* an extra Mo atom in amorphous SiO2 with one OH group to six Si, charge +1, Fermi level at mid-gap, mean over cells' lowest sites: PBEsol on r2SCAN geometries (remark: not checked against measurements; the glass is a bond-switching model; the glass settled further in some cells) solution energy (against bulk Mo) 3.67 eV, solution energy (against a free Mo atom) -3.45 eV
* the gas-phase reaction AlMe2(OSiMe3) → AlMe2 + OSiMe3: a collision-limit estimate on r2SCAN-D4//PBE0-D3(BJ) (remark: not checked against measurements) log10 of an upper bound on the high-pressure rate constant in s⁻¹ (200 °C) -41.0, log10 of an upper bound on the high-pressure rate constant in s⁻¹ (300 °C) -30.5, log10 of an upper bound on the high-pressure rate constant in s⁻¹ (400 °C) -23.1
* Mg at the Σ13 (320)[001] symmetric tilt grain boundary in fcc Cu, substituting for Cu, 1.45 solute atoms per nm²: DFT-r2SCAN shortest Mg-Cu distance 2.71 Å, Bader charge of the Mg solute 1.59 e, expansion normal to the boundary, relative to the clean one 0.09 Å
* polar orthorhombic (Pca2_1) HfO2, La on 6.25% of cation sites, Y on 6.25% of cation sites, compensating O vacancies on 3.12% of O sites, stress-free, one quasi-random Hf28La2Y2O62 cell, uniform polarization reversal with the polar and spacer layers swapping roles: r2SCAN+rVV10 (remark: not checked against measurements) switching barrier 70.3 meV per formula unit, energy of the reversed state relative to the start, with the dopants left in place 54.5 meV per formula unit, spontaneous polarization (half the charge switched along c) 42.5 μC/cm²
* clean TiN(100), reaction Mo(PhEt)2 → Mo(PhEt)* + PhEt* (Mo(PhEt)2 = bis(ethylbenzene)molybdenum) at a full inhibitor layer of 3-hexyne (bound by hexyne → C6H9* + ½ H2; 2.8 per nm²), less one molecule per cell,, 1.78 nm² cell: optB88-vdW//r2SCAN+rVV10 (remark: not checked against measurements; from a constrained structure, not a true saddle; the inhibitors move aside, over an unknown barrier) activation barrier (from the adsorbed state) 1.75 eV
* Ni_4 on α-cristobalite SiO2(101) with 4.9 F/nm², lowest form found, unreacted with the surface: HSE06+D3(BJ)//r2SCAN+rVV10 (remark: the same calculation in r2SCAN+rVV10 missed its lab check; an atom lies within the surface; includes the cost of raising sunken adatoms to the surface; the program warned about an electronic state) binding energy per atom against isolated adatoms (positive if bound) 1.46 eV
* Ba3Hg10In (Immm), r2SCAN structure, axes a < b < c: DFT-PBEsol ballistic conductance per area (across the (111) plane) 0.283 ×10¹⁵ S/m²
* amorphous InGaZnO4 (cooled at 270 K/ps), Zn atom (with a share of the trapped electrons; neighbours O at 2.02, 2.05 and 2.08 Å; nearest metal Ga at 2.53 Å; 1.82 Å from the defect) at an O vacancy (charge 0; the missing O was bonded to 1 In, 1 Ga and 2 Zn; nearest metals Ga at 1.5 Å, Zn at 1.8 Å, In at 2.3 Å, Zn at 2.6 Å and Ga at 3.4 Å): DFT-r2SCAN (remark: such values missed their lab check; a learned potential made the glass; the structure isn't a minimum in HSE06; includes a lasting rearrangement of the glass; the sign means little, as η is near 1) quadrupole coupling C_Q of ⁶⁷Zn -11.8 MHz, field-gradient asymmetry η 0.96